Simulation summary

Calculations on V_O near the orthorhombic Hf₀.₅Zr₀.₅O₂(100)/amorphous SiO₂ interface (within orthorhombic-phase Hf₀.₅Zr₀.₅O₂ at a distance of 0.7 Å from interface 1) with HISS (remark: one site in one model; a lower state of another sort isn't counted; the same calculation in HSE06 missed its lab check) yield an E_t − E_V (+2/+1, o-Hf₀.₅Zr₀.₅O₂) of 5.05 eV.